First-principles data

1. amorphous InZnO_x (In/Zn = 1/2), In atom (with a share of the trapped electrons; neighbours O at 2.07, 2.12, 2.21 and 2.25 Å; nearest metal Zn at 2.87 Å; 2.32 Å from the defect) at an O vacancy holding one H (charge -1; as H on metal; the missing O was bonded to 3 In and 1 Zn; nearest metals In at 2.2 Å, In at 2.2 Å, Zn at 2.3 Å, In at 2.3 Å and In at 3.1 Å): HSE06 ΔSCF on r2SCAN geometries (remark: not checked against measurements; a learned potential made the glass; it may ionize in a larger cell; metals trap two of the electrons, and in HSE06 such forms are almost never as stable as charge +1; without the cell's charged background, about 0.2 eV higher per unit of positive charge) core-level In 3d binding-energy shift (relative to its element's mean in the defect-free film) -0.68 eV
2. amorphous InGaZnO_x (In/Ga/Zn molar ratio 3/2/1), In atom (neighbours O at 2.07, 2.11, 2.20, 2.23 and 2.36 Å; H at 1.79 Å; nearest metal Ga at 2.92 Å; 1.79 Å from the defect) at interstitial H (charge -1; as H on metal; nearest metals In at 1.8 Å, Ga at 2.0 Å, Zn at 2.0 Å, Ga at 2.8 Å and Ga at 3.1 Å): LAK ΔSCF on r2SCAN geometries (remark: not checked against measurements; a learned potential made the glass; usually not the lowest form at this charge; without the cell's charged background, about 0.2 eV higher per unit of positive charge) core-level In 3d binding-energy shift (relative to its element's mean in the defect-free film) 0.03 eV